Calculated properties

Formula, Space group, Case, Functional, Remark, Result, measured
Ge2BiSb3Te8, -, "2D slab, biaxial strain ε_∥ = +2.25%", PW91, doubtful, ionization energy 4.73 eV, -
ScCu2InO4, C2/m, +1% (010) biaxial strain, PBEsol+U, -, volume 13.5 Å³ per atom, -
SrMn2O4, C2/c, -, PBE, -, shortest distance from Mn to its first shell of neighbours 1.883 Å; longest distance from Mn to its first shell of neighbours 1.901 Å, -
MnTiO2Br2, Pmm2, uniaxial strain ε = +1% along [100], LDA, -, "largest spin moment on one atom 4.567 μB; energy relative to the unstrained cell 0.740 meV/atom; uniaxial stress, positive in tension 1.342 GPa", -
Ho2Mn15In2, R-3m, -, PBE, -, formation energy 0.12 eV per atom, -
graphite (C), P63/mmc, -0.8% (0001) biaxial strain, GFN1-xTB (tight binding), -, computed band gap 0.00 eV, "unstrained C (graphite, P63/mmc): band gap = 0.0 eV (0 K)"
rocksalt AlN, -, -, vdW-DF2, -, bulk modulus 221 GPa, bulk modulus = 221 GPa (rocksalt)
B2 ErZn, Pm-3m, uniaxial strain ε = -1% along [110], PET-OMat-S (machine-learned potential), -, "energy relative to the unstrained cell 0.618 meV/atom; uniaxial stress, positive in tension -0.884 GPa", -
MgMnFe4O8, F-43m, -, PBE+U, -, lattice constant a 8.583 Å, -
alpha-Si3N4, -, -, PET-OMAD-S (machine-learned potential), -, bulk modulus 218 GPa, "bulk modulus = 248 GPa (α, polycrystal)"
Ta3WC4, C2/m, "C2/m-type order, 46% pairs of dissimilar atoms", r²SCAN, -, volume 11.0 Å³ per atom, -
Sb2STe2, R3m, +2.25% (0001) biaxial strain, HSE06@PBE, -, computed smallest direct gap 0.452 eV, -
ScSbTe3, Cm, P = 1 GPa, LDA, -, computed smallest direct gap 0.437 eV, -
chalcopyrite CuAlS2, I-42d, uniaxial strain ε = -2% along [001], PET-OMat-S+D3(BJ) (machine-learned potential), -, "energy relative to the unstrained cell 1.300 meV/atom; uniaxial stress, positive in tension -1.101 GPa", -
GeSiN2O, Cm, -2.4% (100) biaxial strain, PET-MAD-S 1.6+D3(BJ) (machine-learned potential), -, "energy relative to the unstrained cell 12.74 meV/atom; mean in-plane stress, positive in tension -6.805 GPa", -
PbNbCSn, P3m1, P = 2 GPa, PBE, -, volume 21.1 Å³ per atom, -